DFT results

PBEsol gives a neutral cobalt self-interstitial in orthorhombic CoNiSi4 in Pmmn (supercell size: 24 atoms, reference: pure elements) an E_form of 0.00 eV.
PBE gives a neutral Si-on-Co antisite (site 1 of 2) in Co3NiSi8 in Cmmm (24-atom cell, from the pure elements) an E_form of 3.03 eV.
PBEsol predicts that rhombohedral InAlS3 in R3c has a volume of 19.2 A^3/atom.
PBEsol gives the (11-20) facet of trigonal TaWN2 in P3m1 (7.6 Å thick) (remark: doubtful: the cells may differ in a second way, such as a distortion that only some of them made, so their differences needn't come from the stated change) a surface energy per unit area of 1.51 J m-2.
PBEsol gives the (111) facet of vacancy-ordered double perovskite rubidium hexachlorostannate in Fm-3m (11.7 Å thick) an IP of 6.89 eV.
MACE-MPA-0 (machine-learned potential) predicts that the neutral nitrogen interstitial in orthorhombic ordered Ta0.75Nb0.25S2 in Pmm2 (supercell size: 24 atoms, reference: pure elements) (remark: doubtful: it includes the strain energy of another functional's geometry) has an E_form of 1.99 eV.
PBE gives the (110) facet of tetragonal NbRu2Al in P4/mmm (4.3 Å thick) an electron work function of 4.51 eV.
vdW-DF-cx gives Cd substituting for Al (3-fold site) in NiAl3 in R-3m (16.7% Cd) a N(E) within ~0.4 eV of E_F of 0.437 states/eV per atom.
TPSS gives ZrTiW12 in Cmmm a N(E) within ~0.4 eV of E_F of 0.586 states/eV per atom.
WC predicts that the (100) surface of NbGa3 in I4/mmm (7.7 Å film) has an electron work function of 4.31 eV.
HSE06 gives tetragonal perovskite SRO in I4/mcm a maximum atom-resolved spin moment of 1.136 μB. Experimentally, SrRuO3 (perovskite, Pnma) has an ordered moment of 1.4 μB (for Ru, neutron diffraction).
MACE-MPA-0+D3(BJ) (machine-learned potential) gives tetragonal Ba5CaN2Sb2 in I4/mmm an arithmetic mean of the Voigt and Reuss shear moduli of 24.79 GPa, an E_Hill of 60.30 GPa, a max. Γ phonon freq. (computed cell) of 289.7 cm-1, a ν (Hill average) of 0.216, a polycrystalline P-wave velocity of 3.564 km s⁻¹ and a transverse wave speed c_T in a polycrystalline solid of 2.145 km s⁻¹.
HSE06 predicts that a two-dimensional crystal of CdI2-type hafnium diselenide (4-layer) has a calculated band gap E_g of 1.02 eV. Measurements on bulk HfSe2 (P-3m1) find a band gap of 1.1 eV.
SCAN gives Nb2Se3SBr4 in Cm a m_h* (harmonic average over directions) of 1.585 m₀.
PBEsol gives the (100) facet of monoclinic NbMo in P2/m (6.5 Å thick) a surface energy per unit area of 3.21 J m-2.
PBEsol gives trigonal ordered HgS0.5Te0.5 in P3m1 a calculated band gap E_g of 0.00 eV.